DFT results

r2SCAN gives Cl trapped at a vacancy of N in WN [Pm-3m] (Cl next to 4 W and 8 N) an energy quantum of the softest of the three localised chlorine vibrations with the host held fixed of 17 meV, a Cl vibrational energy ħω (middle of three modes, frozen host lattice) of 57 meV and a ħω_max of the three Cl modes (fixed host) of 57 meV. DD-r2SCAN gives Te on O's site in alpha-Al2O3 [R-3c] (net spin 1 μB at charge +5 and 0 μB at charge +4, in a metastable form at charge +4) (remark: it has rearranged away from the named sites; an unsure charge correction; such barriers missed their lab check, and real ones can be far lower) a classical barrier to hole trapping by the defect in charge state +4, from configuration-coordinate curves of 0.49 eV and a Marcus barrier for hole capture in charge state +4 of 0.44 eV.